SiO2/4H-SiC (polar faces), interstitial C (charge 0; spin moment 2 μB; 6.8 Å into the 4H-SiC from the interface at the Si face (0001) of 4H-SiC; nearest its centre are C at 0.0 Å, C at 1.4 Å and Si at 1.8 Å) in a stack
functional: PBEsol on HSE06 geometries
remark: atoms' shifts narrowly missed their lab check; one small model of the interface
initial-state C 1s binding-energy shift caused by the defect (one atom 1.4 Å from the defect's centre): -0.33 eV
initial-state Si 2p binding-energy shift caused by the defect (one atom 1.8 Å from the defect's centre, the lower in value of 2 sorts there): -0.37 eV
initial-state Si 2p binding-energy shift caused by the defect (one atom 1.8 Å from the defect's centre, the higher in value of 2 sorts there): -0.17 eV
initial-state Si 2p binding-energy shift caused by the defect (mean over 2 atoms 2.6 Å from the defect's centre): -0.28 eV
initial-state C 1s binding-energy shift caused by the defect (mean over 4 atoms 2.8 Å from the defect's centre): -0.11 eV
initial-state Si 2p binding-energy shift caused by the defect (one atom 3.0 Å from the defect's centre): 0.04 eV